compound & symmetry & case & method & remark & result \\
\hline
single Co adatom on a pseudomorphic Co bilayer on the Rh(111) surface & - & - & RPBE & the same calculation in r2SCAN+rVV10 missed its lab check on metal adatoms; it's partly embedded in the top layer; the added element's arrangement is assumed & Eb of the adatom relative to the free atom (negative = bound) -3.501 eV \\
In-Ga-O in the amorphous phase (In:Ga at. ratio 1:1) & - & O atom (bonded to 3 In at 2.15 to 2.29 Å), melt-quench model no. 8, without defects & r2SCAN & such values missed their lab check; a learned potential made the glass & ¹⁷O C_Q 3.56 MHz; η (EFG) 0.45 \\
Si & Fd-3m & interstitial Si at the perfect 60° dislocation, Burgers vector 1/2⟨110⟩, line along ⟨110⟩, glide plane (111), core structure: glide set, with a 5/7 ring and its core atoms paired along the line, one defect per 15.4 Å of line & HSE06 on r²SCAN geometries & the same calculation in r2SCAN missed its lab check & binding energy to the dislocation (positive = attractive) at a Fermi level 0.23 eV above the VBM 1.43 eV; binding energy to the dislocation (positive = attractive) at a Fermi level 0.73 eV above the VBM 2.40 eV \\
CHCC* → CCC* + H* on θ-CuAl2(101) (Al/Cu-terminated) & - & - & optB88-vdW//rev-vdW-DF2 & not checked against measurements; the surface itself rearranges & energy of reaction with all species adsorbed separately 0.66 eV \\
pristine GaAs(110) & - & recoil ejection of Ga from the surface, Ga sitting 0.66 Å below the top atom, 3-fold coordinated to substrate As, kicked straight out along the normal, lateral cell area 1.35 nm², 0 K & r2SCAN & not checked against measurements & vertical dissociation energy for removing a neutral gallium atom at fixed geometry 5.77 eV \\
amorphous InGaZnO4 of low density (5.53 g/cm³) & - & In atom (with a share of the trapped electrons; neighbours O at 2.09, 2.23, 2.31 and 2.42 Å; nearest metal Zn at 2.79 Å; 1.69 Å from the defect) at an O vacancy with one H 2.7 Å away (charge -1; as H on metal; the missing O was bonded to 2 In and 1 Zn; the metals nearest to the vacant site are Zn at 1.7 Å, In at 1.7 Å, In at 2.3 Å, Zn at 3.2 Å and In at 3.3 Å) & LAK on r²SCAN geometries & such values missed their lab check, which had only other elements; a learned potential made the glass; metals trap two of the electrons, and in HSE06 such forms are almost never as stable as charge +1 & indium-115 quadrupolar coupling C_Q -240 MHz; η (EFG) 0.60 \\
AlGaSb2 & P-4m2 & Gd_Al, ordered phase of the alloy & r²SCAN+rVV10 & - & gadolinium Bader net charge at a total defect charge of 0 1.53 e \\
a-Al2O3 on a-SiO2 & - & O vacancy with added 2 H (charge +4; 2.0 Å into the amorphous Al2O3 from the interface; nearest its centre are O at 1.2 Å, H at 1.7 Å and Al at 1.8 Å) in a stack & PBEsol on HSE06 geometries & atoms' shifts narrowly missed their lab check; one small model of the interface; includes a wider rearrangement of the stack; an unsure alignment; atoms move off their sites; the passivant doesn't stay bonded at the defect & defect-induced initial-state O 1s binding-energy shift for one atom 3.5 Å from the defect center (lower-valued of 2 site types at that distance) 2.07 eV; initial-state ΔBE(O 1s) due to the defect (single atom, higher ΔBE of 2 site types 3.5 Å from defect center) 2.17 eV; initial-state O 1s XPS shift produced by the defect at a single atomic site 3.6 Å from its center 2.07 eV; initial-state Al 2p XPS shift produced by the defect at a single atomic site 3.8 Å from its center 2.38 eV; initial-state O 1s XPS shift produced by the defect at a single atomic site 3.9 Å from its center 2.07 eV; initial-state Al 2p XPS shift produced by the defect at a single atomic site 4.1 Å from its center 2.18 eV \\